First-principles data

When an O atom (bonded to 1 In and 2 Ga; 3.76 Å from the defect) at interstitial H (charge +1; as a hydroxyl; nearest metals Ga at 2.4 Å, Ga at 2.7 Å, In at 2.8 Å, In at 2.8 Å and In at 2.8 Å) in a-In-Ga-O (cation ratio In:Ga = 1:1) is calculated with LAK on r2SCAN geometries (remark: such values missed their lab check; a learned potential made the glass), the ¹⁷O quadrupole coupling constant (C_Q) is 4.71 MHz.

When an O atom (bonded to 3 Ga at 1.82 to 1.88 Å) in In-Ga-Zn oxide (amorphous, 1:4:1 metal atomic ratio) (quenched sample no. 4, free of defects) is calculated with r2SCAN with semicore states (remark: such values missed their lab check; a learned potential made the glass), the ¹⁷O quadrupole coupling constant (C_Q) is 5.25 MHz.

We ran r2SCAN meta-GGA on an O atom (bonded to 2 Ga and 1 Zn; 3.19 Å from the defect) at an O vacancy holding one H (charge +1; as H on metal; the missing O was bonded to 2 Ga and 1 Zn; nearest metals Ga at 1.7 Å, Zn at 2.1 Å, Ga at 2.4 Å, Zn at 3.5 Å and Zn at 3.6 Å) in In-Ga-Zn oxide (amorphous, 1:1:2 metal atomic ratio) (remark: such values missed their lab check; a learned potential made the glass) and found that its ¹⁷O quadrupole coupling constant (C_Q) is 5.44 MHz and its EFG asymmetry parameter η is 0.17.

We ran LAK on r2SCAN geometries on an O atom (bonded to 3 In and 1 Ga; 3.75 Å from the defect) at an O vacancy (charge +2; the missing O was bonded to 2 In and 1 Ga; nearest metals Ga at 2.0 Å, In at 2.1 Å, In at 2.5 Å, In at 3.0 Å and In at 3.2 Å) in a-In-Ga-O (cation ratio In:Ga = 1:2) (remark: such values missed their lab check; a learned potential made the glass; the sign means little, as η is near 1) and found that its ¹⁷O quadrupole coupling constant (C_Q) is 4.92 MHz.

We ran LAK on r2SCAN geometries on an O atom (bonded to 2 In and 2 Zn; 2.86 Å from the defect) at interstitial H (charge +1; as a hydroxyl; nearest metals In at 2.6 Å, Zn at 2.6 Å, In at 2.7 Å, In at 2.7 Å and In at 3.0 Å) in a-In-Zn-O (cation ratio In:Zn = 2:1) (remark: such values missed their lab check; a learned potential made the glass; includes a lasting rearrangement of the glass) and found that its ¹⁷O quadrupole coupling constant (C_Q) is 1.77 MHz.

We ran HSE06 on r2SCAN geometries on an O atom (neighbours In at 2.06 Å (which has 5 O), In at 2.08 Å (5 O), In at 2.17 Å (4 O); 2.54 Å from the defect) at interstitial H (charge -1; as H on metal; nearest metals In at 1.9 Å, Zn at 2.0 Å, In at 2.2 Å, In at 3.0 Å and In at 3.4 Å) in a-In-Zn-O (cation ratio In:Zn = 1:1) (remark: such values missed their lab check; a learned potential made the glass; usually not the lowest form at this charge; includes a lasting rearrangement of the glass) and found that its ¹⁷O quadrupole coupling constant (C_Q) is 5.48 MHz and its EFG asymmetry parameter η is 0.64.

We ran r2SCAN with semicore states on an O atom (bonded to 2 Ga and 1 Zn at 1.88 to 1.95 Å) in amorphous In-Ga-Zn oxide (In:Ga:Zn = 1:2:1) (defect-free, quenched sample 7) (remark: such values missed their lab check; a learned potential made the glass) and found that its ¹⁷O quadrupole coupling constant (C_Q) is 5.58 MHz.

When an O atom (bonded to 2 In and 1 Zn; 3.08 Å from the defect) at an O vacancy with one H 2.8 Å away (charge -1; as H on metal; the missing O was bonded to 3 In and 1 Ga; the metals nearest to the vacant site are Ga at 1.4 Å, In at 2.0 Å, In at 2.5 Å, In at 3.6 Å and Ga at 3.9 Å) in amorphous In-Ga-Zn oxide (In:Ga:Zn = 3:1:1) is calculated with HSE06 on r2SCAN geometries (remark: such values missed their lab check; a learned potential made the glass; metals trap two of the electrons, and in HSE06 such forms are almost never as stable as charge +1), the ¹⁷O quadrupole coupling constant (C_Q) is 5.17 MHz.